First-principles data

formula	space group	functional	remark	Pugh ratio (K/G)	longitudinal acoustic velocity [km s⁻¹]	shear-wave speed cs [km s⁻¹]	Debye sound velocity vD [km s⁻¹]	Debye temperature θD [K]	glass limit of κ_lat [W/(m·K)]
monoclinic BaSr₆Mg₂	C2/m	r2SCAN	metallic, and in good metals electrons carry most of the heat	1.65	3.00	1.74	1.93	157	0.27
Ca2NiIrO6	P21/c	r2SCAN+U	-	2.21	6.32	3.36	3.75	497	1.4
monoclinic C₁₂H₈CdI₂N₄O	P2₁	r2SCAN+rVV10	-	3.33	2.73	1.26	1.42	175	0.50
tetragonal MgTiPd₂Cu₂Al₂	P4̄m2	r2SCAN	metallic, and in good metals electrons carry most of the heat	2.52	5.51	2.81	3.15	385	1.0